HISS gives FeRhPdZn (F-43m) a density of states within about 0.2 eV of the Fermi energy of 0.374 states/eV per atom, a spin polarization near EF of -26.16 % and a max. atomic spin moment ms of 3.785 μ_B. r2SCAN+SOC gives a (11-20)-oriented WB2 surface (R-3m) (6.0 Å slab) a density of states within about 0.2 eV of the Fermi energy of 0.351 states/eV per atom. optPBE-vdW predicts that a (10-10) film of TiCr2 (about 8 Å thick, with Fe for the outermost Cr) has a density of states within about 0.2 eV of the Fermi energy of 1.181 states/eV per atom, a spin polarization near EF of -1.88 % and a max. atomic spin moment ms of 1.150 μ_B. DFT (PBEsol) predicts that a (11-20)-oriented LaIrAs2 surface (R-3m) (8.1 Å slab) (remark: doubtful) has a density of states within about 0.2 eV of the Fermi energy of 0.504 states/eV per atom. DFT-LDA predicts that Hf2Co2Au (P4/mbm) has a density of states within about 0.2 eV of the Fermi energy of 0.891 states/eV per atom. DFT-LDA gives a (0 1 0)-oriented Cu4ZnAl surface (C2/m) (5.2 Å slab) a density of states within about 0.2 eV of the Fermi energy of 0.319 states/eV per atom. hybrid DFT (HSE06) gives a (1 1 0)-oriented CrTiZrN3 surface (I4mm) (6.5 Å slab) a density of states within about 0.2 eV of the Fermi energy of 0.098 states/eV per atom, a spin polarization near EF of -29.25 % and a max. atomic spin moment ms of 3.140 μ_B. rev-vdW-DF2 gives a (1 0 0)-oriented BaAl2Sn2 surface (P4/nmm) (5.1 Å slab) (remark: doubtful) a density of states within about 0.2 eV of the Fermi energy of 0.479 states/eV per atom.